Computed values

HoTlS2 (space group R-3m) | hybrid DFT (HSE06) (remark: 4f levels left out) | computed direct band gap: 3.23 eV